Computed values

DFT-HSE06 run on tetragonal TiSrO3, Hg_Ti defect, charge -1, spin 1/2, about C1 symmetry, nucleus: Hg with 6 O at 2.09 to 2.26 Å, part of the defect and with the most spin (remark: this charge is never the stable one; some of the distortion may be the host's own; the isotropic part lacks core polarization) finished: ¹⁹⁹Hg isotropic hyperfine parameter a = -1711 MHz, anisotropic ¹⁹⁹Hg hyperfine constant b (A∥ = a + 2b) = -164 MHz
r2SCAN molecular dynamics run on MoS2 monolayer, one impact of a neutral 25 eV Ne atom, incident along the normal, on a line that passes 1.44 Å from S at the top and 1.89 Å from S at the top, slab at 0 K, depths below the host's highest atom, negative above it (remark: one trajectory, not a mean) finished: projectile kinetic energy Ek at time 24.5 fs = 11.13 eV, projectile kinetic energy Ek at time 31.2 fs = 8.28 eV, projectile kinetic energy Ek at time 49.7 fs = 2.86 eV, projectile kinetic energy Ek at time 95 fs = 0.87 eV, projectile kinetic energy Ek at time 144.7 fs = 2.71 eV, projectile kinetic energy Ek at time 169.7 fs = 2.88 eV
DFT-PBEsol run on O-deficient, Ho-doped monoclinic HfO2 (P21/c), 6.25% of cation sites holding Ho and 1.56% of O sites empty for charge neutrality, stress-free, one quasi-random Hf30Ho2O63 cell (remark: not checked against measurements) finished: average ion-clamped dielectric constant ε∞ = 4.87
HSE06 on r2SCAN+rVV10 geometries run on tetragonal HfO2 (P42/nmc) with La at 12.5% of cation sites, vacancies on 3.12% of O sites for charge compensation, and the dopants clustered on neighbouring sites, stress-free, Hf28La4O62 cell (remark: the same calculation in r2SCAN+rVV10 missed its lab check; the polar phase is strongly distorted; the tetragonal cell is distorted, and is tetragonal only on average) finished: energy difference from the polar Pca2_1 phase, E − E(Pca2_1) = -15.6 meV per formula unit